Computed values

- Cl1 F4 Na1 [No. 140]: DFT-r2SCAN formation energy -1.49 eV/atom